| Crystal | System | Theory | Remark | Isotropic ³¹P hyperfine coupling constant [MHz] | ³¹P anisotropic hyperfine coupling constant b (A∥ = a + 2b) [MHz] |
|---|---|---|---|---|---|
| zinc-blende gallium(III) phosphide | Mg_{Ga}–Mg_{Ga} pair, charge -1, spin 1/2, about C2v symmetry, nucleus: P with 4 Ga at 2.35 to 2.37 Å, 3.76 Å from the atom with the most spin, mean of 4 alike | DD-PBE0 on HSE06 geometries | probably depends on the cell's size; the isotropic part lacks core polarization | 4.36 | 10.1 |
| zinc-blende indium(III) phosphide | Sn_{In}–V_{P} pair, charge +1, spin 1/2, about Cs symmetry, nucleus: P with 3 In at 2.57 Å and 1 Sn at 2.61 Å, 4.83 Å from the atom with the most spin | DD-PBE0 on HSE06 geometries | this charge is never the stable one; the isotropic part lacks core polarization | 75.4 | 8.88 |